Relaxed structures from a DFT study of Ni(iPr-dad)2 adsorbed on Ni/Si-terminated NiSi(111) precovered with 7.8 Ni per nm²

They can include metastable forms and reference structures, such as a clean host or a free molecule. Learned potentials proposed many of the starting structures, and made any amorphous part.

A slab (C16H32N4Ni69Si64), relaxed in rev-vdW-DF2 with the first 68 atoms held:
185
Lattice="12.7812 0 0 -2.3901 12.0786 0 0 0 30" pbc="T T F"
Si 12.391 1.375 6
Si 5.402 4.395 6
Si 11.195 7.415 6
Si 4.207 10.434 6
Ni 7.761 0.351 6.214
Ni 0.773 3.371 6.214
Ni 6.566 6.391 6.214
Ni -0.422 9.41 6.214
Si 2.795 2.331 6.349
Si 8.588 5.351 6.349
Si 1.6 8.37 6.349
Si 7.393 11.39 6.349
Si 8.068 2.721 6.425
Si 1.08 5.741 6.425
Si 6.873 8.76 6.425
Si -0.115 11.78 6.425
Ni 10.09 1.681 6.56
Ni 3.102 4.701 6.56
Ni 8.895 7.721 6.56
Ni 1.907 10.74 6.56
Si 5.46 0.657 6.774
Si 11.253 3.677 6.774
Si 4.265 6.697 6.774
Si 10.058 9.716 6.774
Ni 4.741 2.824 7.511
Ni 10.534 5.844 7.511
Ni 3.546 8.863 7.511
Ni 9.339 11.883 7.511
Ni 1.213 1.257 7.78
Ni 7.007 4.277 7.78
Ni 0.018 7.296 7.78
Ni 5.811 10.316 7.78
Si 7.483 0.404 8.517
Si 0.494 3.424 8.517
Si 6.288 6.443 8.517
Si -0.701 9.463 8.517
Ni 8.646 2.4 8.731
Ni 1.658 5.42 8.731
Ni 7.451 8.439 8.731
Ni 0.463 11.459 8.731
Si 10.668 1.36 8.866
Si 3.16 1.75 8.942
Si 3.68 4.379 8.866
Si 8.953 4.77 8.942
Si 9.473 7.399 8.866
Si 1.965 7.789 8.942
Si 2.485 10.419 8.866
Si 7.758 10.809 8.942
Ni 5.182 0.71 9.077
Ni 10.975 3.73 9.077
Ni 3.987 6.749 9.077
Ni 9.78 9.769 9.077
Si 6.345 2.706 9.291
Si -0.643 5.725 9.291
Si 5.15 8.745 9.291
Si -1.838 11.765 9.291
Ni -0.167 1.853 10.028
Ni 5.627 4.873 10.028
Ni -1.362 7.892 10.028
Ni 4.432 10.912 10.028
Ni 9.087 0.286 10.296
Ni 2.099 3.305 10.296
Ni 7.892 6.325 10.296
Ni 0.903 9.345 10.296
Si 8.368 2.453 11.033
Si 1.38 5.472 11.033
Si 7.173 8.492 11.033
Si 0.185 11.512 11.033
Ni 3.715 1.447 11.283
Ni 9.504 4.47 11.309
Ni 2.531 7.472 11.255
Ni 8.33 10.499 11.274
Si 5.752 0.352 11.393
Si 11.069 0.747 11.409
Si 11.529 3.356 11.406
Si 9.862 6.802 11.421
Si 10.374 9.412 11.407
Si 2.901 9.785 11.419
Si 4.039 3.805 11.471
Si 4.541 6.365 11.491
Ni 6.065 2.746 11.614
Ni -0.907 5.752 11.592
Ni 4.91 8.744 11.584
Ni -2.086 11.789 11.606
Si 1.393 1.765 11.828
Si 7.168 4.782 11.834
Si 0.227 7.797 11.817
Si 5.985 10.816 11.826
Ni 7.675 0.917 12.549
Ni 0.661 3.953 12.548
Ni 6.491 6.97 12.517
Ni -0.475 9.983 12.546
Ni 1.772 11.229 12.647
Ni 9.92 2.173 12.654
Ni 2.861 5.285 12.75
Ni 8.736 8.27 12.66
Ni 5.332 1.109 13.554
Si 3.186 1.586 13.61
Ni 11.11 4.081 13.587
Si 8.945 4.595 13.621
Si 2.134 7.471 13.593
Ni 3.49 9.329 13.648
Ni 9.99 10.149 13.591
Si 7.823 10.613 13.566
Ni 11.6 0.416 13.651
Ni 4.572 3.513 13.734
Ni 10.388 6.445 13.659
Ni 4.353 6.835 13.896
Si -0.113 5.655 14.004
Ni -0.177 7.842 14.02
Ni 0.944 1.87 14.058
Si 6.815 2.74 14.07
Ni 6.691 4.983 14.076
Si 5.755 8.573 14.114
Ni 5.598 10.802 14.067
Si -1.303 11.748 14.092
Si 8.152 6.801 14.344
Si 1.246 9.689 14.34
Si 9.372 0.667 14.401
Si 2.336 3.744 14.401
Si 3.336 11.319 14.732
Si 10.339 8.35 14.832
Si 11.439 2.29 14.876
Ni 9.047 2.814 14.918
Ni 0.943 11.853 14.901
Ni 7.955 8.921 14.976
Ni 7.286 0.852 15.144
Ni 2.083 5.868 15.15
Ni -0.817 9.909 15.197
Ni 0.254 3.885 15.299
Si 4.557 5.093 15.337
Ni 6.254 6.895 15.638
H 2.59 8.447 16.214
H 4.964 2.043 16.723
H -0.436 4.707 16.805
H -0.93 6.885 16.819
H 7.205 9.576 16.81
N 1.856 6.606 16.953
H 7.134 4.638 17.052
N 4.959 4.865 17.109
C 6.325 5.372 17.082
C 2.382 7.884 17.136
Ni 3.818 6.59 17.155
H 6.542 2.593 17.334
H 1.151 4.002 17.434
H 2.838 3.088 17.483
C 5.484 2.45 17.605
C 0.333 4.701 17.634
C 6.554 6.669 17.599
N 5.474 7.504 17.55
H 4.832 9.467 17.622
C -0.444 7.032 17.794
C 0.793 6.134 17.895
H -0.213 8.097 17.908
C 6.951 9.552 17.893
H 7.528 6.994 17.973
C 4.804 3.733 18.078
C 5.606 8.865 18.124
H 2.626 9.799 18.057
H 6.888 10.599 18.224
C 2.228 8.784 18.282
H 5.444 1.692 18.403
C 3.346 3.465 18.385
H 7.78 9.074 18.435
H -0.228 4.318 18.5
H -1.159 6.753 18.585
H 2.845 4.376 18.738
H 1.2 6.204 18.918
H 5.302 4.091 19
H 3.262 2.691 19.162
N 1.71 8.529 19.424
H -0.062 10.568 19.357
C 5.305 8.786 19.625
H 4.366 8.248 19.808
H 6.118 8.253 20.145
H 5.225 9.796 20.057
H 2.312 10.452 20.081
C 1.621 9.63 20.377
C 0.189 10.175 20.353
H -0.525 9.374 20.597
H 0.073 10.984 21.089
H 3.027 8.735 21.784
C 2.002 9.131 21.77
H 1.32 8.325 22.079
H 1.937 9.947 22.504

A slab (C16H32N4Ni69Si64), relaxed in rev-vdW-DF2 with the first 68 atoms held:
185
Lattice="12.7812 0 0 -2.3901 12.0786 0 0 0 30" pbc="T T F"
Si 12.391 1.375 6
Si 5.402 4.395 6
Si 11.195 7.415 6
Si 4.207 10.434 6
Ni 7.761 0.351 6.214
Ni 0.773 3.371 6.214
Ni 6.566 6.391 6.214
Ni -0.422 9.41 6.214
Si 2.795 2.331 6.349
Si 8.588 5.351 6.349
Si 1.6 8.37 6.349
Si 7.393 11.39 6.349
Si 8.068 2.721 6.425
Si 1.08 5.741 6.425
Si 6.873 8.76 6.425
Si -0.115 11.78 6.425
Ni 10.09 1.681 6.56
Ni 3.102 4.701 6.56
Ni 8.895 7.721 6.56
Ni 1.907 10.74 6.56
Si 5.46 0.657 6.774
Si 11.253 3.677 6.774
Si 4.265 6.697 6.774
Si 10.058 9.716 6.774
Ni 4.741 2.824 7.511
Ni 10.534 5.844 7.511
Ni 3.546 8.863 7.511
Ni 9.339 11.883 7.511
Ni 1.213 1.257 7.78
Ni 7.007 4.277 7.78
Ni 0.018 7.296 7.78
Ni 5.811 10.316 7.78
Si 7.483 0.404 8.517
Si 0.494 3.424 8.517
Si 6.288 6.443 8.517
Si -0.701 9.463 8.517
Ni 8.646 2.4 8.731
Ni 1.658 5.42 8.731
Ni 7.451 8.439 8.731
Ni 0.463 11.459 8.731
Si 10.668 1.36 8.866
Si 3.16 1.75 8.942
Si 3.68 4.379 8.866
Si 8.953 4.77 8.942
Si 9.473 7.399 8.866
Si 1.965 7.789 8.942
Si 2.485 10.419 8.866
Si 7.758 10.809 8.942
Ni 5.182 0.71 9.077
Ni 10.975 3.73 9.077
Ni 3.987 6.749 9.077
Ni 9.78 9.769 9.077
Si 6.345 2.706 9.291
Si -0.643 5.725 9.291
Si 5.15 8.745 9.291
Si -1.838 11.765 9.291
Ni -0.167 1.853 10.028
Ni 5.627 4.873 10.028
Ni -1.362 7.892 10.028
Ni 4.432 10.912 10.028
Ni 9.087 0.286 10.296
Ni 2.099 3.305 10.296
Ni 7.892 6.325 10.296
Ni 0.903 9.345 10.296
Si 8.368 2.453 11.033
Si 1.38 5.472 11.033
Si 7.173 8.492 11.033
Si 0.185 11.512 11.033
Ni 3.715 1.447 11.282
Ni 9.504 4.47 11.31
Ni 2.53 7.473 11.256
Ni 8.33 10.499 11.274
Si 5.752 0.351 11.393
Si 11.069 0.747 11.408
Si 11.529 3.356 11.406
Si 9.862 6.802 11.421
Si 10.373 9.412 11.408
Si 2.901 9.785 11.419
Si 4.039 3.805 11.471
Si 4.54 6.365 11.491
Ni 6.065 2.746 11.614
Ni -0.908 5.752 11.592
Ni 4.909 8.744 11.584
Ni -2.085 11.788 11.606
Si 1.393 1.765 11.826
Si 7.168 4.782 11.835
Si 0.227 7.797 11.817
Si 5.985 10.816 11.825
Ni 7.675 0.917 12.549
Ni 0.66 3.953 12.549
Ni 6.491 6.97 12.516
Ni -0.475 9.983 12.546
Ni 1.772 11.229 12.648
Ni 9.92 2.172 12.653
Ni 2.861 5.285 12.75
Ni 8.735 8.27 12.66
Ni 11.6 0.413 13.649
Ni 5.332 1.109 13.555
Si 3.186 1.584 13.609
Ni 11.107 4.082 13.584
Si 8.943 4.596 13.623
Si 2.133 7.471 13.594
Ni 3.49 9.329 13.648
Ni 9.99 10.147 13.592
Si 7.823 10.611 13.566
Ni 4.572 3.512 13.735
Ni 10.387 6.446 13.659
Ni 4.352 6.835 13.896
Si -0.116 5.656 14.004
Ni -0.178 7.842 14.02
Ni 0.944 1.867 14.056
Si 6.814 2.74 14.07
Ni 6.689 4.984 14.077
Si 5.754 8.573 14.112
Ni 5.597 10.802 14.066
Si -1.303 11.746 14.091
Si 8.149 6.802 14.346
Si 1.246 9.689 14.341
Si 9.371 0.666 14.4
Si 2.336 3.742 14.399
Si 3.335 11.319 14.732
Si 10.338 8.349 14.836
Si 11.438 2.288 14.87
Ni 9.046 2.813 14.917
Ni 0.943 11.853 14.902
Ni 7.954 8.921 14.977
Ni 7.286 0.851 15.143
Ni 2.078 5.865 15.149
Ni -0.817 9.908 15.199
Ni 0.252 3.882 15.294
Si 4.557 5.094 15.337
Ni 6.251 6.897 15.638
H 2.563 8.444 16.23
H 4.986 2.046 16.724
H -0.444 4.682 16.802
H -0.939 6.858 16.819
H 7.176 9.589 16.803
N 1.845 6.59 16.956
H 7.134 4.65 17.059
N 4.957 4.868 17.11
C 6.32 5.38 17.086
C 2.362 7.871 17.148
Ni 3.807 6.587 17.157
H 6.556 2.607 17.346
H 1.152 3.981 17.416
H 2.848 3.076 17.471
N 5.458 7.509 17.55
C 5.498 2.457 17.609
C 0.332 4.674 17.625
C 6.543 6.679 17.602
H 4.804 9.468 17.618
C -0.458 6.999 17.798
C 0.784 6.107 17.895
H -0.233 8.063 17.923
C 6.924 9.566 17.886
H 7.514 7.01 17.978
C 4.805 3.735 18.079
C 5.584 8.872 18.12
H 2.587 9.781 18.088
H 6.855 10.614 18.214
C 2.203 8.758 18.303
H 5.458 1.699 18.407
C 3.348 3.455 18.377
H 7.756 9.095 18.429
H -0.222 4.279 18.491
H -1.174 6.708 18.583
H 2.838 4.362 18.729
H 1.19 6.173 18.919
H 5.295 4.097 19.003
H 3.265 2.679 19.152
N 1.693 8.484 19.445
H -0.121 10.487 19.42
C 5.285 8.795 19.622
H 4.353 8.248 19.808
H 6.104 8.271 20.142
H 5.197 9.804 20.051
H 2.262 10.41 20.119
C 1.591 9.57 20.412
C 0.148 10.086 20.408
H -0.547 9.268 20.649
H 0.022 10.883 21.156
H 3.028 8.687 21.795
C 1.995 9.062 21.795
H 1.333 8.238 22.1
H 1.919 9.867 22.54

A slab (C16H32N4Ni69Si64), relaxed in rev-vdW-DF2 with the first 68 atoms held:
185
Lattice="12.7812 0 0 -2.3901 12.0786 0 0 0 30" pbc="T T F"
Si 12.391 1.375 6
Si 5.402 4.395 6
Si 11.195 7.415 6
Si 4.207 10.434 6
Ni 7.761 0.351 6.214
Ni 0.773 3.371 6.214
Ni 6.566 6.391 6.214
Ni -0.422 9.41 6.214
Si 2.795 2.331 6.349
Si 8.588 5.351 6.349
Si 1.6 8.37 6.349
Si 7.393 11.39 6.349
Si 8.068 2.721 6.425
Si 1.08 5.741 6.425
Si 6.873 8.76 6.425
Si -0.115 11.78 6.425
Ni 10.09 1.681 6.56
Ni 3.102 4.701 6.56
Ni 8.895 7.721 6.56
Ni 1.907 10.74 6.56
Si 5.46 0.657 6.774
Si 11.253 3.677 6.774
Si 4.265 6.697 6.774
Si 10.058 9.716 6.774
Ni 4.741 2.824 7.511
Ni 10.534 5.844 7.511
Ni 3.546 8.863 7.511
Ni 9.339 11.883 7.511
Ni 1.213 1.257 7.78
Ni 7.007 4.277 7.78
Ni 0.018 7.296 7.78
Ni 5.811 10.316 7.78
Si 7.483 0.404 8.517
Si 0.494 3.424 8.517
Si 6.288 6.443 8.517
Si -0.701 9.463 8.517
Ni 8.646 2.4 8.731
Ni 1.658 5.42 8.731
Ni 7.451 8.439 8.731
Ni 0.463 11.459 8.731
Si 10.668 1.36 8.866
Si 3.16 1.75 8.942
Si 3.68 4.379 8.866
Si 8.953 4.77 8.942
Si 9.473 7.399 8.866
Si 1.965 7.789 8.942
Si 2.485 10.419 8.866
Si 7.758 10.809 8.942
Ni 5.182 0.71 9.077
Ni 10.975 3.73 9.077
Ni 3.987 6.749 9.077
Ni 9.78 9.769 9.077
Si 6.345 2.706 9.291
Si -0.643 5.725 9.291
Si 5.15 8.745 9.291
Si -1.838 11.765 9.291
Ni -0.167 1.853 10.028
Ni 5.627 4.873 10.028
Ni -1.362 7.892 10.028
Ni 4.432 10.912 10.028
Ni 9.087 0.286 10.296
Ni 2.099 3.305 10.296
Ni 7.892 6.325 10.296
Ni 0.903 9.345 10.296
Si 8.368 2.453 11.033
Si 1.38 5.472 11.033
Si 7.173 8.492 11.033
Si 0.185 11.512 11.033
Ni 3.724 1.443 11.275
Ni 9.518 4.465 11.285
Ni 2.525 7.485 11.28
Ni 8.32 10.504 11.286
Si 5.75 0.335 11.43
Si 11.061 0.758 11.418
Si 11.559 3.376 11.403
Si 4.078 3.771 11.414
Si 4.56 6.39 11.408
Si 9.867 6.797 11.418
Si 10.344 9.395 11.41
Si 2.855 9.838 11.463
Ni 6.094 2.727 11.602
Ni -0.898 5.757 11.61
Ni 4.877 8.778 11.608
Ni -2.099 11.784 11.591
Si 1.403 1.76 11.811
Si 7.179 4.788 11.823
Si 0.199 7.805 11.817
Si 5.986 10.818 11.823
Ni 0.701 3.949 12.542
Ni -0.515 9.999 12.55
Ni 7.69 0.936 12.56
Ni 6.478 6.974 12.552
Ni 9.93 2.22 12.663
Ni 2.946 5.215 12.662
Ni 8.722 8.237 12.665
Ni 1.705 11.315 12.755
Ni 11.591 0.392 13.648
Ni 5.428 1.066 13.625
Si 3.228 1.484 13.598
Ni 4.612 3.409 13.646
Ni 11.163 4.105 13.586
Si 8.996 4.592 13.583
Ni 4.162 7.111 13.598
Si 1.998 7.571 13.593
Ni 9.954 10.112 13.603
Si 7.792 10.59 13.591
Ni 10.392 6.456 13.658
Ni 3.392 9.484 13.704
Ni 0.971 1.819 14.019
Ni -0.256 7.88 14.036
Si -1.306 11.707 14.031
Si 6.91 2.648 14.085
Ni 6.75 4.846 14.051
Si -0.118 5.688 14.101
Si 5.649 8.718 14.107
Ni 5.56 10.925 14.058
Si 9.371 0.71 14.326
Si 1.146 9.739 14.337
Si 2.387 3.688 14.361
Si 8.154 6.74 14.391
Si 11.506 2.291 14.836
Ni 9.144 2.858 14.943
Si 4.494 5.301 14.871
Si 10.257 8.323 14.899
Si 3.336 11.369 14.912
Ni 2.112 5.824 14.955
Ni 7.877 8.868 14.97
Ni 0.92 11.878 15.104
Ni 0.332 3.859 15.232
Ni 6.094 6.889 15.249
Ni -0.902 9.908 15.267
Ni 7.38 0.85 15.444
H 4.016 2.221 16.157
H 8.474 3.651 16.538
H 3.542 8.34 16.644
H 0.471 0.617 16.853
N 3.245 0.423 16.952
H 1.945 9.025 17.001
H -1.285 10.457 16.978
Ni 5.199 0.276 17.101
C 3.813 1.683 17.092
N 6.896 1.275 17.268
C 7.925 0.35 17.383
H 6.27 3.244 17.442
C 2.844 8.587 17.457
H 8.948 0.666 17.608
C 8.403 3.314 17.604
H 0.354 9.938 17.624
C 0.958 0.814 17.82
C -0.514 10.582 17.797
N 3.856 10.829 17.843
C 5.132 11.108 17.763
H 1.162 1.889 17.893
C 7.069 2.62 17.874
H 9.277 2.705 17.87
C -0.159 12.052 17.948
H 4.137 3.603 17.979
H 2.554 7.65 17.96
H 5.894 10.361 18.024
C 3.721 2.601 18.228
H 8.457 4.248 18.185
C 3.489 9.542 18.456
H 0.258 0.542 18.626
H -1.039 10.219 18.695
H 4.426 9.069 18.811
H 2.66 0.143 18.95
N 3.22 2.378 19.386
C 6.858 2.481 19.388
H 1.47 4.435 19.36
H 1.694 10.352 19.385
H 5.94 1.92 19.605
C 2.608 9.816 19.677
H 7.707 1.944 19.84
H 6.787 3.472 19.86
H 3.871 4.303 19.984
H 2.319 8.871 20.159
C 3.185 3.494 20.323
C 1.76 4.057 20.351
H 3.143 10.437 20.41
H 1.047 3.27 20.641
H 1.685 4.881 21.077
H 4.642 2.601 21.676
C 3.622 3.01 21.704
H 2.945 2.217 22.057
H 3.6 3.838 22.428

A slab (C16H32N4Ni69Si64), relaxed in rev-vdW-DF2 with the first 68 atoms held:
185
Lattice="12.7812 0 0 -2.3901 12.0786 0 0 0 30" pbc="T T F"
Si 12.391 1.375 6
Si 5.402 4.395 6
Si 11.195 7.415 6
Si 4.207 10.434 6
Ni 7.761 0.351 6.214
Ni 0.773 3.371 6.214
Ni 6.566 6.391 6.214
Ni -0.422 9.41 6.214
Si 2.795 2.331 6.349
Si 8.588 5.351 6.349
Si 1.6 8.37 6.349
Si 7.393 11.39 6.349
Si 8.068 2.721 6.425
Si 1.08 5.741 6.425
Si 6.873 8.76 6.425
Si -0.115 11.78 6.425
Ni 10.09 1.681 6.56
Ni 3.102 4.701 6.56
Ni 8.895 7.721 6.56
Ni 1.907 10.74 6.56
Si 5.46 0.657 6.774
Si 11.253 3.677 6.774
Si 4.265 6.697 6.774
Si 10.058 9.716 6.774
Ni 4.741 2.824 7.511
Ni 10.534 5.844 7.511
Ni 3.546 8.863 7.511
Ni 9.339 11.883 7.511
Ni 1.213 1.257 7.78
Ni 7.007 4.277 7.78
Ni 0.018 7.296 7.78
Ni 5.811 10.316 7.78
Si 7.483 0.404 8.517
Si 0.494 3.424 8.517
Si 6.288 6.443 8.517
Si -0.701 9.463 8.517
Ni 8.646 2.4 8.731
Ni 1.658 5.42 8.731
Ni 7.451 8.439 8.731
Ni 0.463 11.459 8.731
Si 10.668 1.36 8.866
Si 3.16 1.75 8.942
Si 3.68 4.379 8.866
Si 8.953 4.77 8.942
Si 9.473 7.399 8.866
Si 1.965 7.789 8.942
Si 2.485 10.419 8.866
Si 7.758 10.809 8.942
Ni 5.182 0.71 9.077
Ni 10.975 3.73 9.077
Ni 3.987 6.749 9.077
Ni 9.78 9.769 9.077
Si 6.345 2.706 9.291
Si -0.643 5.725 9.291
Si 5.15 8.745 9.291
Si -1.838 11.765 9.291
Ni -0.167 1.853 10.028
Ni 5.627 4.873 10.028
Ni -1.362 7.892 10.028
Ni 4.432 10.912 10.028
Ni 9.087 0.286 10.296
Ni 2.099 3.305 10.296
Ni 7.892 6.325 10.296
Ni 0.903 9.345 10.296
Si 8.368 2.453 11.033
Si 1.38 5.472 11.033
Si 7.173 8.492 11.033
Si 0.185 11.512 11.033
Ni 3.724 1.445 11.277
Ni 9.52 4.465 11.309
Ni 2.529 7.485 11.285
Ni 8.32 10.505 11.281
Si 5.736 0.334 11.423
Si 11.045 0.781 11.447
Si 11.555 3.361 11.419
Si 4.079 3.77 11.416
Si 4.561 6.388 11.398
Si 9.868 6.794 11.416
Si 10.355 9.413 11.406
Si 2.87 9.824 11.434
Ni 6.086 2.716 11.589
Ni -0.894 5.744 11.593
Ni 4.889 8.779 11.61
Ni -2.102 11.803 11.61
Si 1.405 1.759 11.809
Si 7.2 4.773 11.815
Si 0.196 7.802 11.817
Si 5.991 10.816 11.809
Ni 7.663 0.933 12.532
Ni 6.488 6.958 12.533
Ni -0.505 9.988 12.549
Ni 0.709 3.958 12.589
Ni 9.885 2.251 12.736
Ni 2.949 5.213 12.664
Ni 8.733 8.235 12.681
Ni 1.725 11.279 12.679
Si 3.218 1.497 13.592
Ni 4.604 3.372 13.642
Ni 11.19 4.065 13.599
Ni 10.398 6.397 13.639
Ni 4.16 7.139 13.562
Si 2.012 7.623 13.589
Ni 9.967 10.13 13.588
Si 7.781 10.544 13.582
Ni 11.56 0.38 13.677
Ni 5.411 1.001 13.687
Si 9.011 4.493 13.663
Ni 3.398 9.509 13.687
Ni 0.962 1.826 14.017
Si 6.89 2.631 14.015
Ni 6.757 4.819 14.022
Ni -0.216 7.859 14.043
Ni 5.508 10.921 14.02
Si -0.116 5.66 14.071
Si 5.661 8.726 14.094
Si -1.322 11.72 14.131
Si 9.323 0.663 14.222
Si 2.378 3.692 14.372
Si 8.171 6.698 14.362
Si 1.172 9.765 14.401
Si 4.485 5.303 14.774
Si 10.322 8.304 14.805
Si 11.505 2.249 14.884
Ni 2.106 5.855 14.922
Ni 7.915 8.829 14.975
Si 3.322 11.344 15.036
Ni 0.934 11.88 15.008
Ni 9.112 2.793 15.144
Ni 6.094 6.874 15.185
Ni 0.316 3.851 15.333
Ni -0.885 9.895 15.258
Ni 7.41 0.889 15.389
H 8.119 10.211 16.352
H 6.813 4.651 16.645
H 0.25 6.564 16.838
H 9.259 5.417 16.918
H 11.352 6.005 16.88
H 0.616 1.713 17.094
N 8.922 2.724 17.093
C 8.2 1.486 17.191
Ni 10.943 2.312 17.17
N -0.235 3.654 17.224
C 9.017 0.371 17.548
H 6.199 3.236 17.522
C -0.528 6.136 17.49
C 8.267 10.098 17.454
N 10.321 0.521 17.604
C 6.856 4.114 17.604
H 2.025 5.121 17.581
H 9.03 9.328 17.632
H 9.766 11.624 17.646
H 7.216 1.525 17.685
C 0.031 2.384 17.739
H 6.148 11.485 17.753
C 9.153 5.034 17.945
H 7.325 9.756 17.904
C 8.307 3.778 17.951
C 8.745 11.437 18.023
C -0.055 4.835 18.127
H -0.745 6.878 18.275
H 6.438 4.774 18.379
H 10.148 4.827 18.354
C 1.426 4.966 18.497
H 8.681 5.821 18.553
H 8.327 3.351 18.977
H 1.81 4.081 19.02
H -0.624 4.635 19.047
H 1.566 5.842 19.15
C 0.148 2.05 19.167
H 0.686 1.093 19.345
C 8.765 11.337 19.554
H 9.491 10.578 19.881
H 7.768 11.042 19.919
H 11.413 0.216 20.015
N -0.321 2.728 20.146
H 0.307 1.205 21.48
C -0.107 2.238 21.498
H 10.6 1.597 21.729
H 1.875 3.131 21.677
C 11.336 2.233 22.24
C 0.906 3.152 22.195
H 0.54 4.19 22.195
H 10.93 3.254 22.286
H 1.059 2.833 23.236
H 11.466 1.859 23.266
